{"compound": "Zr₅Te₄", "space_group": "#87", "system": "(120) surface plane", "method": "DFT-r2SCAN", "E_vac − E_F [eV]": 3.53}
{"compound": "dichromium nitride", "space_group": "#14", "system": "(11-1) surface plane", "method": "DFT-r2SCAN", "E_vac − E_F [eV]": 3.78, "experiment": "Cr2N (P-31m): work function 3.45 eV (film, 298 K, ion-plasma coating on steel, glow-discharge cleaned, contact potential difference)"}
{"compound": "RhIrTeO6", "space_group": "P42nm", "system": "(110) surface", "method": "DFT-r2SCAN", "E_vac − E_F [eV]": 5.94}
{"compound": "antiperovskite TlTi₃N", "system": "(110) surface plane", "method": "DFT (LDA)", "E_vac − E_F [eV]": 3.97}
{"compound": "Hf2O", "space_group": "Pnnm", "system": "(120) surface", "method": "DFT-r2SCAN", "E_vac − E_F [eV]": 3.76}
{"compound": "1T-titanium diselenide", "space_group": "#164", "system": "(0001) surface plane", "method": "r2SCAN+D4", "E_vac − E_F [eV]": 5.52}
{"compound": "PtLaGe₂", "space_group": "#71", "system": "(130) surface plane", "method": "DFT-r2SCAN", "E_vac − E_F [eV]": 3.58}
{"compound": "Li2Hf3N4", "space_group": "R-3m", "system": "(0001) surface", "method": "DFT-r2SCAN", "E_vac − E_F [eV]": 2.80}
{"compound": "Sn₄Tl", "space_group": "#166", "system": "(01-12) surface plane", "method": "DFT-r2SCAN", "E_vac − E_F [eV]": 3.94}
{"compound": "perovskite-type Rh₃YB", "system": "(310) surface plane", "method": "r2SCAN+rVV10", "E_vac − E_F [eV]": 4.19}
{"compound": "PdHgAs", "space_group": "I4/mmm", "system": "(001) surface", "method": "DFT-PBEsol", "E_vac − E_F [eV]": 4.47}
{"compound": "LaSiSb", "space_group": "#63", "system": "(131) surface plane", "method": "DFT-r2SCAN", "E_vac − E_F [eV]": 3.61}
{"compound": "InMgAc₂", "space_group": "#225", "system": "(110) surface plane", "method": "DFT-PBEsol", "E_vac − E_F [eV]": 3.29}
{"compound": "GaIn", "space_group": "#123", "system": "(211) surface plane", "method": "r2SCAN+rVV10", "E_vac − E_F [eV]": 4.09}
{"compound": "Na4ScAs", "space_group": "P4/nmm", "system": "(112) surface", "method": "DFT-r2SCAN", "E_vac − E_F [eV]": 2.88}
{"compound": "Fe2CoRh", "space_group": "Pmma", "system": "(001) surface", "method": "DFT-r2SCAN", "E_vac − E_F [eV]": 4.90}